Computed values

* orthorhombic FeCoPtNi (Pmmm, #47): revTPSS (remark: doubtful: it includes the strain energy of another functional's geometry) ΔHf -0.15 eV per atom
* monoclinic YScAl2N4 (Cm, #8): r²SCAN ΔHf -1.57 eV per atom
* orthorhombic FeRhNi2 (Pmm2, #25): GGA-PBE ΔHf -0.07 eV per atom
* tetragonal SrLaFe2O6 (P4/mmm, #123), ferromagnetic: WC (remark: doubtful: it includes the strain energy of another functional's geometry) ΔHf -2.35 eV per atom
* trigonal In4As3Sb (P3m1, #156): optB88-vdW ΔHf -0.19 eV per atom
* defect chalcopyrite CdGa2Se4 (I-4): GGA-PBE ΔHf -0.63 eV per atom
* Ga5NP3As (Imm2): r²SCAN+D3(BJ) ΔHf -0.39 eV per atom
* Cr4GaAlC2 (P-6m2): GGA-PBE (remark: doubtful: it includes the strain energy of another functional's geometry) ΔHf -0.17 eV per atom
* trigonal CsTlTiBr6 (P3m1, #156): GGA-PBE ΔHf -1.43 eV per atom
* orthorhombic LiCuHgI4 (P222, #16): GGA-PBE ΔHf -0.66 eV per atom
* K2PdBr3Cl (Amm2): r²SCAN ΔHf -1.49 eV per atom
* MnGaAlS4, two-dimensional crystal: SevenNet-0 (machine-learned potential) ΔHf -0.67 eV per atom
* trigonal TaTi3Te8 (P-3m1, #164): PBE+D3(BJ) ΔHf -0.61 eV per atom
* trigonal InGaP2 (P3m1, #156): GGA-PBEsol ΔHf -0.26 eV per atom
* BaPbTi2O6 (Cm): WC (remark: doubtful: it includes the strain energy of another functional's geometry) ΔHf -2.79 eV per atom
* TiC3O8 (C2/m): GGA-PBE ΔHf -0.22 eV per atom